Simulation summary

With CCSD(T)-corrected RPA+rSE//r2SCAN+rVV10, we obtain for the RuO4 + bare siloxane-terminated α-quartz SiO2(0001) system (adsorbed as the whole molecule, 0.70 per square nanometre) (remark: not checked against measurements) an adsorbate binding energy Eb (more negative = stronger binding) of -0.33 eV.